First-principles data

rev-vdW-DF2 run on bare Cu(111) surface, ordered monolayer of the carboxylic acid C5H10O2 (R-COOH → RCOO* + ½ H2, R = butyl), packing density 4.55 molecules/nm², 1 per supercell (remark: this kind of calculation missed its lab check) finished: film thickness from the topmost atom of the uncoated substrate to the topmost atom of the monolayer, ignoring hydrogen = 6.9 Å
rev-vdW-DF2 run on pristine anatase TiO2(101), ordered monolayer of the alcohol C18H38O (R-OH → RO* + H*, R = octadecyl, H* on a surface anion), packing density 5.17 molecules/nm², 2 per supercell (remark: this kind of calculation missed its lab check; protons moved, so the layer isn't quite the equation's product) finished: film thickness from the topmost atom of the uncoated substrate to the topmost atom of the monolayer, ignoring hydrogen = 21.4 Å
rev-vdW-DF2 run on bare Mo(110) surface, ordered monolayer of the phosphonic acid C10H6F17O3P (R-PO(OH)2 → RPO3* + H2, R = 1H,1H,2H,2H-perfluorodecyl), packing density 3.58 molecules/nm², 1 per supercell (remark: this kind of calculation missed its lab check) finished: film thickness from the topmost atom of the uncoated substrate to the topmost atom of the monolayer, ignoring hydrogen = 15.7 Å
rev-vdW-DF2 run on clean alpha-Al2O3 (0001), ordered monolayer of the carboxylic acid C13H26O2 (R-COOH → RCOO* + H*, R = dodecyl, H* on a surface anion), packing density 2.56 molecules/nm², 1 per supercell (remark: this kind of calculation missed its lab check) finished: film thickness from the topmost atom of the uncoated substrate to the topmost atom of the monolayer, ignoring hydrogen = 10.5 Å